DFT results

With r2SCAN with semicore states, we obtain for an O atom (bonded to 4 Zn at 1.87 to 2.06 Å) in amorphous Ga-Zn-O with Ga:Zn = 1:2 (pristine structure from quench run 4) (remark: such values missed their lab check; a learned potential made the glass) a NQCC C_Q for ¹⁷O of -2.73 MHz. Calculations on an O atom (bonded to 2 Ga and 1 Zn; 2.79 Å from the defect) at an O vacancy holding one H (charge -1; as H on metal; the missing O was bonded to 3 Ga; nearest metals Ga at 1.8 Å, Ga at 1.8 Å, Ga at 2.5 Å, Ga at 3.4 Å and Ga at 3.7 Å) in amorphous Ga-Zn-O with Ga:Zn = 5:1 with HSE06 on r2SCAN geometries (remark: such values missed their lab check; a learned potential made the glass; metals trap two of the electrons) yield a NQCC C_Q for ¹⁷O of 6.09 MHz. With r²SCAN, we obtain for an O atom (bonded to 1 In, 1 Ga and 1 Zn; 2.79 Å from the defect) at an O vacancy with one H 2.5 Å away (charge -1; as H on metal; the missing O was bonded to 4 In; the metals nearest to the vacant site are In at 1.9 Å, In at 2.0 Å, In at 2.5 Å, In at 2.7 Å and Ga at 3.6 Å) in low-density amorphous structure of InGaZnO₄ at 5.53 grams per cubic centimetre (remark: such values missed their lab check; a learned potential made the glass; metals trap two of the electrons, and in HSE06 such forms are almost never as stable as charge +1; includes a lasting rearrangement of the glass) a NQCC C_Q for ¹⁷O of 4.92 MHz and a quadrupolar asymmetry of 0.41. With LAK on r2SCAN geometries, we obtain for an O atom (bonded to 2 In and 1 Ga; 3.81 Å from the defect) at interstitial H (charge -1; as a hydroxyl; nearest metals Ga at 2.3 Å, Ga at 2.5 Å, In at 2.5 Å, Ga at 2.9 Å and In at 3.0 Å) in amorphous In-Ga oxide (In:Ga = 1:2) (remark: such values missed their lab check; a learned potential made the glass; metals trap two of the electrons, and in HSE06 such forms are almost never as stable as charge +1; includes a lasting rearrangement of the glass) a NQCC C_Q for ¹⁷O of 3.39 MHz.